First-principles data

At the TASK level, the point defect Ca_Ba (16-fold site) in hexagonal Ba5Al6 in P-6m2 (sublattice concentration 1/15) shows a density of states within about 0.4 eV of the Fermi level of 0.590 states/eV per atom.
According to r2SCAN, the point defect Sb_Po in rhombohedral La2PoH4 in R-3m (sublattice concentration 1/4) has a substitution energy of 1.50 eV.
At the HSE06 level, hexagonal BeZn2STe2 in P63mc shows a formation energy of -0.66 eV/atom.
At the MACE-MPA-0 (machine-learned potential) level, tetragonal CaCoF4 in I41/a (remark: doubtful: the cell is unstable against strain in DFT) shows a shear modulus (Hill average) of 26.16 GPa, a Young's modulus (Hill average) of 70.07 GPa, an elastic constant C11 of 123.5 GPa, an elastic constant C12 of 62.05 GPa, an elastic constant C13 of 43.21 GPa and an elastic constant C33 of 112.9 GPa.
According to MACE-MPA-0 (machine-learned potential), monoclinic Sr2Pb2S2TeSe in Pm has an energy of mixing from SrPbSSe and SrPbSTe in the R3m structure of 12.43 meV/atom.
At the PBEsol level, hexagonal Sc3Ru2NiSn3 (10-10) in P-62m (film 12.8 angstroms in thickness) shows a theoretical band gap of 0.00 eV.
According to HSE06, monoclinic ordered In0.5Al0.5Se in C2/c has a volume of 28.0 Å³/atom.
According to PET-OMAD-S (machine-learned potential), the neutral point defect N_i in orthorhombic La3AgN in Cmcm (30-atom cell, μ_i = μ_i(pure element)) (remark: doubtful) has a formation energy of -1.79 eV.
At the PBEsol+DMFT level, tetragonal MnSi2 (001) in I4/mmm (film 11.0 angstroms in thickness) shows a largest lasting moment of a d shell in the paramagnet of 0.831 μB, a largest instantaneous moment of a d shell of 1.987 μB and a mass enhancement of the quasiparticles of 2.261.
According to PBEsol, the (11-20) surface of Sc3GeS2 in P-3m1 (3.7 Å film) has a surface energy of 1.22 J/m2.
At the r2SCAN+D3(BJ) level, triclinic Hf4TaNbSe6Te6 in P1 shows a density of 7.607 g/cm³, a mean distance to the nearest neighbour of 2.690 Å, a lattice constant a of 7.518 Å, a lattice constant b of 7.596 Å, a lattice constant c of 9.967 Å and a mean distance from Ta to its 6 nearest neighbours of 2.706 Å.
According to SevenNet-0 (machine-learned potential), the point defect Sb_Si (6-fold site) in monoclinic Sn2GeSi3N8 in C2/m (sublattice concentration 1/6) has a substitution energy of 3.31 eV.
According to r2SCAN+D3(BJ), a sheet of monoclinic In4S2Se3Te in Pm (2L) has a cleavage energy of 0.29 J/m2.
At the PBEsol level, hexagonal BaCuBi (11-20) in P-6m2 (film 6.9 angstroms in thickness) shows a density of states within about 0.2 eV of the Fermi level of 0.195 states/eV per atom.
At the r2SCAN level, the neutral point defect V_H in trigonal Rb2MgFeH6 in P-3m1 (60-atom cell, μ_i = μ_i(pure element)) shows a formation energy of 1.61 eV.
According to BLYP, the neutral point defect Se_i in monoclinic NaCuMnSe2 in Cm (30-atom supercell) has a net spin moment of the cell of 0.000 μB and a largest spin moment on one atom of 4.090 μB.